DFT results

| formula | method | remark | density ρ of the insulating film [g/cc] | high-frequency dielectric constant of the insulator |
|---|---|---|---|---|
| amorphous Ti0.8Nd0.2O1.9 on GaP | DFT-r2SCAN | a learned potential made the glass; this method failed its lab check | 4.117 | 4.472 |
| amorphous Al0.9Hf0.1O1.55 on Si | DFT-r2SCAN | a learned potential made the glass; this method failed its lab check | 3.883 | 2.891 |
| GaAs/Al$_{0.9}$Hf$_{0.1}$O$_{1.55}$ interface | DFT-r2SCAN | a learned potential made the glass; this method failed its lab check | 3.883 | 2.891 |
| InAlAs$_{2}$/Al$_{0.7}$Si$_{0.3}$O$_{1.65}$ interface | DFT-r2SCAN | a learned potential made the glass; this method failed its lab check | 2.523 | 2.377 |
| Si/Sr$_{0.7}$Ge$_{0.3}$O$_{1.3}$ interface | DFT-r2SCAN | a learned potential made the glass; this method failed its lab check | 4.256 | 2.949 |
| amorphous Al0.8Y0.2O1.5 on GaN | DFT-r2SCAN | a learned potential made the glass | 3.554 | 2.969 |
| amorphous Sc2O3 on InGaSb2 | DFT-r2SCAN | a learned potential made the glass; this method failed its lab check | 3.718 | 4.258 |
| SiGe/Al$_{2}$O$_{3}$ interface | DFT-r2SCAN | a learned potential made the glass; this method failed its lab check | 3.015 | 2.713 |